First-principles data

| compound | symmetry | case | theory | acceptor ionization energy (0/−) [eV] | (0/−) level's depth below the conduction band minimum [eV] |
|---|---|---|---|---|---|
| MoCu2O4 | Fddd | point defect V(O) | HSE06 | 1.79 | 0.75 |